{"compound": "ScAu₈Ga₂", "space_group": "No. 2", "system": "(100)-oriented surface, t_film = 9.9 Å", "method": "HSE", "remark": "doubtful: it includes the strain energy of another functional's geometry", "γ_surf [J/m2]": 0.94}